DFT results

Calculations on cubic RuCoMg₂La₆ (Fm-3m) with r2SCAN yield a Bader volume averaged over La sites of 30.9 Å3, a Bader volume averaged over Mg sites of 44.5 Å3, a Bader volume averaged over Co sites of 22.2 Å3 and a Bader volume averaged over Ru sites of 27.9 Å3.
Calculations on monoclinic C₂₁H₁₅FO₂S (P2₁) with r2SCAN+rVV10 yield a Bader volume averaged over C sites of 10.5 Å3, a Bader volume averaged over H sites of 6.3 Å3, a Bader volume averaged over O sites of 16.7 Å3, a Bader volume averaged over S sites of 16.8 Å3 and a Bader volume averaged over F sites of 16.5 Å3.
With r2SCAN+rVV10, we obtain for tetragonal RbCmTe₄ (P4/nbm) a Bader volume averaged over Rb sites of 29.8 Å3, an average QTAIM atomic volume of Cm of 21.5 Å3 and a Bader volume averaged over Te sites of 40.7 Å3.
With r2SCAN+rVV10, we obtain for orthorhombic InLa₂Te (Pmmm) a Bader volume averaged over La sites of 26.1 Å3, a Bader volume averaged over In sites of 42.6 Å3 and a Bader volume averaged over Te sites of 42.7 Å3.
Calculations on Sr3Au4Zn2 (C2/m) with r2SCAN yield a Bader volume averaged over Sr sites of 19.3 Å3, a Bader volume averaged over Au sites of 31.4 Å3 and a Bader volume averaged over Zn sites of 18.5 Å3.
Calculations on RaCoAm2S5 (I4/mcm) with r2SCAN yield a Bader volume averaged over Ra sites of 28.3 Å3, a Bader volume averaged over Co sites of 12.4 Å3, a Bader volume averaged over Am sites of 19.6 Å3 and a Bader volume averaged over S sites of 25.5 Å3.
With r2SCAN, we obtain for Sr2IrCu3Ga4 (P-4m2) a Bader volume averaged over Sr sites of 18.1 Å3, a Bader volume averaged over Ir sites of 24.8 Å3, a Bader volume averaged over Cu sites of 17.7 Å3 and a Bader volume averaged over Ga sites of 18.4 Å3.
With r2SCAN+rVV10, we obtain for monoclinic MgRbSbSe₃ (P2₁/m) a Bader volume averaged over Rb sites of 28.6 Å3, a Bader volume averaged over Mg sites of 6.5 Å3, a Bader volume averaged over Sb sites of 23.6 Å3 and a Bader volume averaged over Se sites of 40.3 Å3.